F on O's site in amorphous InGaZnO4 of low density (5.53 g/cm³), Fermi level at the conduction band minimum, against ½F2 and ½O2 / HISS (remark: a learned potential made the glass; not checked against measurements) / standard deviation of the formation energy over sites, charge state +1: 0.44 eV